Computed values

We ran r2SCAN meta-GGA on the (110) surface of Sm2Zr2O7 (Fd-3m) and found that its non-dissociative CH4 adsorption energy E_ads with the chosen functional is -0.39 eV.